With LDA, we obtain for GaSbP2 in P3m1 (on the lattice of GaAlP2) a mean NN distance of 2.325 Å and an average distance from the Sb site to its 4 nearest neighbors of 2.501 Å. Calculations on HgZn<sub>7</sub>Se<sub>4</sub>S<sub>4</sub> in Pm (ε<sub>biax</sub> = +2% in the (001) plane, all other strains zero) with GGA-PBE yield a mean NN distance of 2.434 Å, a shortest Se–neighbor distance in the first coordination shell of 2.496 Å and a longest Se–neighbour distance in the first coordination sphere of 2.682 Å.